When the V(O)-Ca(Al) associate in alpha-aluminum oxide in R-3c (charge 0, spin 1/2, about C1 symmetry, nucleus: Al with 5 O at 1.80 to 1.97 Å, 2.91 Å from the atom with the most spin) is calculated with PBEsol on HSE06 geometries (remark: the isotropic part lacks core polarization), the isotropic hyperfine parameter a for ²⁷Al is 93.2 MHz and the ²⁷Al anisotropic hyperfine constant b (A∥ = a + 2b) is 10.3 MHz. We ran r2SCAN on HSE06 geometries on the Zr(Al)-Mg(Al) associate in wurtzite aluminum nitride (charge +1, spin 1/2, about Cs symmetry, nucleus: Al with 4 N at 1.87 to 1.91 Å, 1.91 Å from the atom with the most spin, mean of 2 alike) (remark: the isotropic part lacks core polarization) and found that its isotropic hyperfine parameter a for ²⁷Al is -23.0 MHz and its ²⁷Al anisotropic hyperfine constant b (A∥ = a + 2b) is 0.70 MHz.